DFT results

Crystal & Symmetry & Case & Method & Result \\
\hline
orthorhombic TaNbC$_2$ (tantalum niobium carbide) & #44 & same cell size and shape as TaNbN$_2$ & PBE & calculated band gap 0.00 eV \\
trigonal VCr$_2$Ta$_3$C$_6$ (vanadium chromium tantalum carbide) & #143 & - & SevenNet-0 (machine-learned potential) & volume 10.7 Å³/atom \\